With vdW-DF, we obtain for CsLaTe2 (R3m) a calculated band gap of 1.83 eV.